crystal & system & functional & remark & core-level C 1s binding-energy shift (relative to C bonded to 3 H and Si in gaseous SiMe3(NHSiMe3)) [eV] \\
\hline
amorphous SiO2 with 4.1 OH groups/nm² & C atom (in a molecule with no bond to the surface; bonded to 3 H and Si; one of 6 alike) of intact adsorbed SiMe3(NHSiMe3), θ = 0.69 nm⁻² & HSE06 ΔSCF on r²SCAN+rVV10 geometries & not checked against measurements; one small patch, and a learned potential made the glass; the surface is metastable, as it has a lower form & -0.29 \\